First-principles data

vacancy-compensated Ca-doped Hf0.75Zr0.25O2 (monoclinic, P21/c) with 6.25% Ca on cation sites and 3.12% vacancies on O sites, zero external stress, random alloy modelled by one Hf23Zr7Ca2O62 SQS by r2SCAN+rVV10 -> mean Bader net atomic charge on calcium 1.58 e, mean Bader net atomic charge on hafnium 2.72 e, mean Bader net atomic charge on zirconium 2.67 e, mean Bader net atomic charge on oxygen -1.36 e